Calculated properties

V6ON5 (P-62m) by r2SCAN => magnetic moment 0.00 μB/atom
cesium mercury indium selenide (CsHgInSe3) (C2/c) by r2SCAN => magnetic moment 0.00 μB/atom
Cr6AlSi2B6 (Cmmm) by PBEsol => magnetic moment 0.00 μB/atom
cesium zinc tin telluride (Cs2ZnSnTe4) (Fddd) by r²SCAN+rVV10 => magnetic moment 0.00 μB/atom
intermetallic ScHf2Ta4Nb8 (I4/m) by r2SCAN => magnetic moment 0.00 μB/atom
samarium nickel boride (SmNiB4) (Pbam) by r2SCAN (remark: 4f moments left out) => magnetic moment 0.00 μB/atom
Tl3FeS4 (C2) by r2SCAN (remark: the magnetic order is undecided) => magnetic moment 0.00 μB/atom
bismuth aluminum oxide (Bi12AlO20) (I23) by r2SCAN => magnetic moment 0.00 μB/atom
lithium barium indium telluride (LiBaInTe2) (R3m) by r2SCAN => magnetic moment 0.00 μB/atom
CsIn(TeO3)Br2 (P-1) by HSE06 => magnetic moment 0.00 μB/atom
MgGa2GeN4 (I-42m) by HSE06 => magnetic moment 0.00 μB/atom
(NF3)(CF4) (Pc) by HSE06+D3 => magnetic moment 0.00 μB/atom
BaRu2B2 (I4/mmm) by r2SCAN => magnetic moment 0.00 μB/atom
Li5Cu4V3S12 (P222) by HSE06 => magnetic moment 0.00 μB/atom
Sc2InC MAX phase by PBEsol => magnetic moment 0.00 μB/atom
Pb4MgSeS4 (I4/m) by r2SCAN => magnetic moment 0.00 μB/atom
Si7Se12S2 (I-4) by r2SCAN => magnetic moment 0.00 μB/atom
HgAl2Ge2O6 (P-31m) by HSE06 => magnetic moment 0.00 μB/atom
palladium cadmium arsenide (PdCdAs) (F-43m) by r2SCAN => magnetic moment 0.00 μB/atom
FeSbO4 (P21/c) by r²SCAN+U => magnetic moment 0.00 μB/atom
intermetallic ScMgCuAu (F-43m) by PBEsol => magnetic moment 0.00 μB/atom
Zn2Sc3SbS8 (R-3m) by HSE06 => magnetic moment 0.00 μB/atom
LuHfPO2 (P3m1) by r²SCAN+rVV10 => magnetic moment 0.00 μB/atom
In4SeS3 (R3m) by r²SCAN+rVV10 => magnetic moment 0.00 μB/atom
NaGe3N4 (Aea2) by r²SCAN+rVV10 => magnetic moment 0.00 μB/atom
protactinium copper carbide (PaCuC2) (P4/nmm) by r2SCAN => magnetic moment 0.00 μB/atom
rubidium vanadium chloride (RbVCl6) (C2/c) by r²SCAN+rVV10 => magnetic moment 0.00 μB/atom
Bi2Ir2O7 (Fd-3m) by SCAN => magnetic moment 0.00 μB/atom
HgGaF5 (C2/c) by r2SCAN => magnetic moment 0.00 μB/atom
intermetallic Zr6RuOs2 (I4/mcm) by r2SCAN => magnetic moment 0.00 μB/atom
BaNb3O6 (P-62m) by r2SCAN => magnetic moment 0.00 μB/atom
YScO4H2 (R-3m) by r2SCAN => magnetic moment 0.00 μB/atom